{"formula": "tantalum carbide", "sg": "Fm-3m", "case": "ruthenium atom occupying a carbon lattice site, chemical potentials bounded by the elemental phases or spontaneous vacancy formation, competing compounds not considered", "xc": "PBEsol on r2SCAN geometries", "remark": "not checked against measurements", "dissolution energy of Ru from bulk Ru (Ta-rich) [eV]": 5.14, "dissolution energy of Ru from bulk Ru (C-rich) [eV]": 5.57}
{"formula": "added La atom in a-SiN:H (H content 20 at.%)", "case": "q = 0, average of the lowest-energy sites of the cells", "xc": "HSE06 on r2SCAN geometries", "remark": "not checked against measurements; the glass is a bond-switching model; charge or spin leaves the guest in some cells; the guest binds to a flaw of the glass in some cells", "E_sol (ref. free La atom) [eV]": -5.72}
{"formula": "amorphous Si-O-C network in which 9% of the atoms are C and none are H (model stoichiometry Si42C10O64)", "case": "one CO molecule, lowest-energy site in one cell, centered 3.07 Å from the nearest atom of the pristine glass, shortest contact C–O 2.94 Å", "xc": "r2SCAN on r2SCAN+rVV10 geometries", "remark": "not checked against measurements; the glass is a bond-switching model; for the intact gas, which may also react with the glass", "E_sol (vs. free gas, < 0 if bound) [eV]": -0.11}
{"formula": "zirconium nitride", "sg": "Fm-3m", "case": "cobalt in an interstitial position", "xc": "PBEsol on r2SCAN geometries", "remark": "not checked against measurements", "heat of solution of Co from bulk cobalt [eV]": 5.80}
{"formula": "NiSi", "sg": "Pnma", "case": "Mo on Ni's site", "xc": "PBEsol on r2SCAN geometries", "remark": "not checked against measurements", "heat of solution of molybdenum (references: bulk Mo and bulk Ni) [eV]": 1.62}
{"formula": "sodium interstitial in hydrogenated SiCN glass, 39 at.% hydrogen", "case": "q = +1, EF = Eg/2 above the VBM, average of the lowest-energy sites of all cells", "xc": "PBEsol on r2SCAN geometries", "remark": "not checked against measurements; the glass is a bond-switching model; the glass settled further in some cells", "formation energy with μ_Na = E(bulk Na) [eV]": -0.32, "E_sol (ref. free Na atom) [eV]": -1.48}
{"formula": "amorphous Si28B6P4O75 (BPSG, 3 B : 2 P : 14 Si)", "case": "one CO molecule, most stable site in a single supercell, center 3.03 Å from the nearest unperturbed host atom, shortest guest–host distance d(O–O) = 2.83 Å", "xc": "rev-vdW-DF2 on r2SCAN+rVV10 geometries", "remark": "not checked against measurements; the glass is a bond-switching model", "E_sol (vs. free gas, < 0 if bound) [eV]": -0.22}
{"formula": "molybdenum disilicide", "sg": "I4/mmm", "case": "copper atom occupying a silicon lattice site", "xc": "DFT (r2SCAN)", "remark": "not checked against measurements; may not be converged with the cell's size", "heat of solution of copper (references: bulk Cu and bulk Si) [eV]": 1.44}
{"formula": "Mo2C", "sg": "Pbcn", "case": "Ru on Mo's site", "xc": "DFT (r2SCAN)", "remark": "not checked against measurements", "heat of solution of ruthenium (references: bulk Ru and bulk Mo) [eV]": 0.83}
{"formula": "excess Sc atom in non-crystalline SiO2", "case": "q = +2, EF = Eg/2 above the VBM, average of the lowest-energy sites of all cells", "xc": "DD-PBE0 on r2SCAN geometries", "remark": "not checked against measurements; a learned potential made the glass", "E_sol (ref. free Sc atom) [eV]": -4.71}
{"formula": "excess Ru atom in non-crystalline GeSe2", "case": "q = +3, EF = Eg/2 above the VBM, average of the lowest-energy sites of all cells", "xc": "HSE06 on r2SCAN geometries", "remark": "not checked against measurements; a learned potential made the glass; the guest binds to a flaw of the glass in some cells; charge or spin leaves the guest in some cells", "E_sol (ref. free Ru atom) [eV]": -3.39}
{"formula": "nickel monoaluminide", "sg": "Pm-3m", "case": "molybdenum atom occupying a nickel lattice site", "xc": "optB86b-vdW on r2SCAN geometries", "remark": "not checked against measurements", "heat of solution of molybdenum (references: bulk Mo and bulk Ni) [eV]": 1.90}
{"formula": "hydrogenated amorphous silicon nitride (SiN:H) with 20% H (modelled as Si44N62H26)", "case": "one H2O molecule, at one cell's lowest site, centred 2.06 Å from the nearest atom of the undisturbed glass, closest contact H to H 1.69 Å", "xc": "rev-vdW-DF2 on r2SCAN+rVV10 geometries", "remark": "not checked against measurements; the glass is a bond-switching model; for the intact gas, which may also react with the glass", "E_sol (vs. free gas, < 0 if bound) [eV]": -0.55}
{"formula": "one excess Sn atom in methyl-terminated silicate glass (SiCOH) having 2 methyl groups per 3 Si atoms", "case": "q = 0, average of the lowest-energy sites of the cells", "xc": "DD-PBE0 on r2SCAN geometries", "remark": "not checked against measurements; the glass is a bond-switching model", "E_sol (ref. free Sn atom) [eV]": -0.71}
{"formula": "Mo interstitial in amorphous SiOCN with an H content of 11%", "case": "q = 0, average of the lowest-energy sites of the cells", "xc": "DFT (r2SCAN)", "remark": "not checked against measurements; the glass is a bond-switching model", "formation energy with μ_Mo = E(bulk Mo) [eV]": 3.59, "E_sol (ref. free Mo atom) [eV]": -2.03}
{"formula": "amorphous SiO2 (OH/Si = 1/6, modeled as Si36O75H6)", "case": "one CO molecule, lowest-energy site in one cell, centered 2.81 Å from the nearest atom of the pristine glass, shortest contact C–H 2.15 Å", "xc": "r2SCAN+rVV10", "remark": "not checked against measurements; the glass is a bond-switching model", "E_sol (vs. free gas, < 0 if bound) [eV]": -0.34, "ZPE correction to the solution energy [eV]": 0.04}
{"formula": "an extra Ag atom in amorphous Ru70Ta30", "case": "relaxed from the largest voids, mean over sites", "xc": "DFT (r2SCAN)", "remark": "not checked against measurements; a learned potential made the glass", "formation energy with μ_Ag = E(bulk Ag) [eV]": 1.53, "saddle-point solution energy of the lowest-barrier hop vs. bulk Ag [eV]": 3.31}
{"formula": "Nb4N3", "sg": "I4/mmm", "case": "interstitial Co", "xc": "PBEsol on r2SCAN geometries", "remark": "not checked against measurements", "heat of solution of Co from bulk cobalt [eV]": 2.24}
{"formula": "extra Al in BPSG doped at 3 B and 2 P per 14 Si", "case": "q = 0, average of the lowest-energy sites of the cells", "xc": "DFT (r2SCAN)", "remark": "not checked against measurements; the glass is a bond-switching model", "formation energy with μ_Al = E(bulk Al) [eV]": -1.28, "E_sol (ref. free Al atom) [eV]": -4.87}
{"formula": "hydrogenated amorphous silicon carbonitride (SiCN:H) with 21% H (modelled as Si46N32C26H28)", "case": "one NO molecule, at one cell's lowest site, centred 2.41 Å from the nearest atom of the undisturbed glass, closest contact N to H 2.19 Å", "xc": "rev-vdW-DF2 on r2SCAN+rVV10 geometries", "remark": "not checked against measurements; the glass is a bond-switching model; the search can miss sites where the gas takes an electron or reacts; for the intact gas, which may also react with the glass", "E_sol (vs. free gas, < 0 if bound) [eV]": -0.36}
{"formula": "TiAl", "sg": "P4/mmm", "case": "P trapped at a vacancy of Ti, P next to 7 Ti and 5 Al, one Al atom moved from its own site to a site of Ti, including the vacancy's formation, P taken from PH3 with release of H2, removed Ti referred to the pure element", "xc": "RPBE on rescaled r2SCAN geometries", "remark": "not checked against measurements; run without spin, though r2SCAN would give the crystal moments", "dissolution energy neglecting zero-point vibrations [eV]": -0.17, "ZPE-corrected solution energy (ZPE from r2SCAN) [eV]": -0.36}
{"formula": "an extra Co atom in amorphous GeSe2", "case": "charge -1, Fermi level at mid-gap, mean over cells' lowest sites", "xc": "DD-PBE0 on r2SCAN geometries", "remark": "not checked against measurements; a learned potential made the glass; the guest binds to a flaw of the glass in some cells; charge or spin leaves the guest in some cells", "E_sol (ref. free Co atom) [eV]": -3.84}
{"formula": "interstitial Ru atom in borosilicate glass with a B:Si ratio of 4:15", "case": "q = +3, EF = Eg/2 above the VBM, average of the lowest-energy sites of all cells", "xc": "DD-PBE0 on r2SCAN geometries", "remark": "not checked against measurements; the glass is a bond-switching model", "E_sol (ref. free Ru atom) [eV]": 3.91}
{"formula": "excess Ir atom in non-crystalline Ta75Si25", "case": "inserted into the largest voids, then relaxed, average over sites", "xc": "RPBE on r2SCAN geometries", "remark": "not checked against measurements; a learned potential made the glass", "formation energy with μ_Ir = E(bulk Ir) [eV]": -0.18}
{"formula": "molybdenum phosphide", "sg": "P-6m2", "case": "ruthenium atom occupying a molybdenum lattice site, chemical potentials bounded by the elemental phases or spontaneous vacancy formation, competing compounds not considered", "xc": "DFT (r2SCAN)", "remark": "not checked against measurements", "dissolution energy of Ru from bulk Ru (Mo-rich) [eV]": 0.84, "dissolution energy of Ru from bulk Ru (P-rich) [eV]": -0.57}
{"formula": "Rh", "sg": "Fm-3m", "case": "Ir on Rh's site", "xc": "PBEsol on r2SCAN geometries", "remark": "not checked against measurements", "heat of solution of Ir from bulk iridium [eV]": -0.09}
{"formula": "tantalum diboride", "sg": "P6/mmm", "case": "copper atom occupying a boron lattice site", "xc": "RPBE on r2SCAN geometries", "remark": "not checked against measurements", "heat of solution of copper (references: bulk Cu and bulk B) [eV]": 1.13}
{"formula": "WN", "sg": "Pm-3m", "case": "Al on N's site, rich limits set by the pure elements or spontaneous vacancies, ignoring other compounds", "xc": "RPBE on r2SCAN geometries", "remark": "not checked against measurements", "dissolution energy of Al from bulk Al (W-rich) [eV]": 0.42, "dissolution energy of Al from bulk Al (N-rich) [eV]": 0.90}
{"formula": "Ti2AlN", "sg": "P63/mmc", "case": "Co on N's site", "xc": "DFT (r2SCAN)", "remark": "not checked against measurements", "defect formation energy of dissolved Co, chemical potentials set by bulk Co and N2 [eV]": 7.40}
{"formula": "amorphous Ta2O5", "case": "one H2O molecule, at one cell's lowest site, centred 2.19 Å from the nearest atom of the undisturbed glass, closest contact H to O 2.04 Å", "xc": "r2SCAN+rVV10", "remark": "not checked against measurements; a learned potential made the glass; for the intact gas, which may also react with the glass", "E_sol (vs. free gas, < 0 if bound) [eV]": -0.84, "ZPE correction to the solution energy [eV]": 0.13}
{"formula": "excess Ir atom in non-crystalline Si3N4", "case": "q = -1, EF = Eg/2 above the VBM, average of the lowest-energy sites of all cells", "xc": "r2SCAN+rVV10 on r2SCAN geometries", "remark": "not checked against measurements; a learned potential made the glass; the guest binds to a flaw of the glass in some cells; the glass settled further in some cells", "formation energy with μ_Ir = E(bulk Ir) [eV]": 1.76, "E_sol (ref. free Ir atom) [eV]": -5.82}
{"formula": "a-Ga2O3", "case": "one H2O molecule, lowest-energy site in one cell, centered 1.92 Å from the nearest atom of the pristine glass, shortest contact H–O 1.38 Å", "xc": "r2SCAN+rVV10", "remark": "not checked against measurements; a learned potential made the glass; for the intact gas, which may also react with the glass", "E_sol (vs. free gas, < 0 if bound) [eV]": -1.01, "ZPE correction to the solution energy [eV]": 0.07}